Computed values

| Compound | Symmetry | Functional | Result |
|---|---|---|---|
| tetragonal NiTaGe | P4/nmm, tetragonal | r²SCAN | occupation n_4p per Ge atom 3.1; normalized first moment of the occupied Ge 4p projected density of states about EF -4.47 eV |
| monoclinic Nb2Gd4Na2K2O13 | C2/c, monoclinic | r²SCAN | occupation n_3p per K atom 6.0; occupied K 3p band centre relative to the VBM -12.54 eV; occupation n_5d per Gd atom 1.2; occupied Gd 5d band centre relative to the VBM -2.25 eV; occupation n_4f per Gd atom 7.1; occupied Gd 4f band centre relative to the VBM -2.10 eV |
| orthorhombic GaAcLa2N4 | Cmcm, orthorhombic | r²SCAN | occupation n_2p per N atom 4.0; occupied N 2p band centre relative to the VBM -1.66 eV |
| Na2W2O7 | Cmc21 | r²SCAN | occupation n_5d per W atom 3.1; occupied W 5d band centre relative to the VBM -4.34 eV; occupation n_2p per O atom 4.9; occupied O 2p band centre relative to the VBM -2.51 eV |
| monoclinic Sn2SiS4 | Cm, monoclinic | r²SCAN+rVV10 | occupation n_5s per Sn atom 1.9; occupied Sn 5s band centre relative to the VBM -5.67 eV; occupation n_5p per Sn atom 1.6; occupation n_3p per Si atom 2.2; occupation n_3p per S atom 4.6; occupied S 3p band centre relative to the VBM -3.12 eV |
| monoclinic ScKSiS4 | P21, monoclinic | r²SCAN | occupation n_3p per K atom 6.0; occupied K 3p band centre relative to the VBM -12.92 eV; occupation n_3d per Sc atom 1.5; occupation n_3p per Si atom 2.2; occupation n_3p per S atom 4.8; occupied S 3p band centre relative to the VBM -1.98 eV |
| monoclinic TlCs3Br6 | P21/c, monoclinic | r²SCAN+rVV10 | occupation n_5p per Cs atom 6.0; occupied Cs 5p band centre relative to the VBM -6.42 eV; occupation n_6s per Tl atom 1.1; occupied Tl 6s band centre relative to the VBM -5.17 eV; occupation n_6p per Tl atom 1.4; occupation n_4p per Br atom 5.5 |
| tetragonal IrMnO4 | I41md, tetragonal | r²SCAN+U | occupation n_3d per Mn atom 4.8; normalized first moment of the occupied Mn 3d projected density of states about EF -4.95 eV; occupation n_5d per Ir atom 6.6; normalized first moment of the occupied Ir 5d projected density of states about EF -3.82 eV; occupation n_2p per O atom 4.9; normalized first moment of the occupied O 2p projected density of states about EF -4.72 eV |
| hexagonal Al2In3Hf3 | P-62m, hexagonal | r²SCAN | occupation n_5d per Hf atom 3.2; normalized first moment of the occupied Hf 5d projected density of states about EF -2.39 eV; occupation n_5s per In atom 1.0; normalized first moment of the occupied In 5s projected density of states about EF -6.41 eV; occupation n_5p per In atom 2.1; normalized first moment of the occupied In 5p projected density of states about EF -3.58 eV |
| hexagonal Al3AgSr3Ge2 | P-62m, hexagonal | r²SCAN | occupation n_4p per Ge atom 3.5; normalized first moment of the occupied Ge 4p projected density of states about EF -1.89 eV |
| Nb3Ru2Ir | Cmmm | r²SCAN | occupation n_4d per Nb atom 4.1; normalized first moment of the occupied Nb 4d projected density of states about EF -2.92 eV; occupation n_4d per Ru atom 7.3; normalized first moment of the occupied Ru 4d projected density of states about EF -2.85 eV; occupation n_5d per Ir atom 7.9; normalized first moment of the occupied Ir 5d projected density of states about EF -3.47 eV |
| rhombohedral Ni5CrP6O24 | R3, rhombohedral | r²SCAN+U | occupation n_3d per Ni atom 8.1; occupied Ni 3d band centre relative to the VBM -2.70 eV; occupation n_3d per Cr atom 3.9; occupied Cr 3d band centre relative to the VBM -3.63 eV; occupation n_3p per P atom 1.0; occupied P 3p band centre relative to the VBM -5.27 eV |